{"formula": "CsAgSc₂S₄", "sg": "R3m", "xc": "r2SCAN meta-GGA", "ΔHf [eV per atom]": -1.69}
{"formula": "CdSb₂O₆", "sg": "P3̄1m", "xc": "r²SCAN+rVV10", "ΔHf [eV per atom]": -1.60}
{"formula": "CaAgAl₂", "sg": "Cmcm", "xc": "r2SCAN meta-GGA", "ΔHf [eV per atom]": -0.32}
{"formula": "TiBe", "sg": "Pm-3m", "xc": "r²SCAN+rVV10", "ΔHf [eV per atom]": -0.16}
{"formula": "Ba₂PbMnO₆", "sg": "Fm3̄m", "xc": "r²SCAN+U", "ΔHf [eV per atom]": -2.20}
{"formula": "PuNi2Si2", "sg": "I4/mmm", "xc": "r2SCAN meta-GGA", "ΔHf [eV per atom]": -0.74}
{"formula": "CsBa4Pt5", "sg": "Cmcm", "xc": "DFT (PBE)", "ΔHf [eV per atom]": -0.66}
{"formula": "Tl3SbS4", "sg": "I-43m", "xc": "r²SCAN+rVV10", "ΔHf [eV per atom]": -0.36}
{"formula": "Li₂CuI₃", "sg": "Imm2", "xc": "r²SCAN+rVV10", "ΔHf [eV per atom]": -0.95}
{"formula": "Tl₂CdCl₄", "sg": "C2/c", "xc": "r²SCAN+rVV10", "ΔHf [eV per atom]": -1.30}
{"formula": "Sn₂Bi₄TeSe", "sg": "R3m", "xc": "r²SCAN+rVV10", "ΔHf [eV per atom]": -0.15}
{"formula": "Mg₃Pd₂Pt", "sg": "Cmmm", "xc": "r2SCAN meta-GGA", "ΔHf [eV per atom]": -0.79}
{"formula": "calcite CaCO3", "sg": "R-3c", "xc": "r2SCAN meta-GGA", "ΔHf [eV per atom]": -2.43, "observed": "formation enthalpy -1207 kJ/mol (marble (calcite), 298 K)"}
{"formula": "pseudo-Ruddlesden–Popper Li₂SrNb₂O₇", "sg": "Cmc2₁", "xc": "r2SCAN meta-GGA", "ΔHf [eV per atom]": -2.92}
{"formula": "LaPt", "sg": "Pmma", "xc": "r²SCAN+rVV10", "ΔHf [eV per atom]": -1.12, "observed": "LaPt (Cmcm): formation enthalpy -199 kJ/mol (298 K, high temperature calorimetry)"}
{"formula": "ErNiSb", "sg": "P4/nmm", "xc": "r2SCAN meta-GGA", "ΔHf [eV per atom]": -0.86}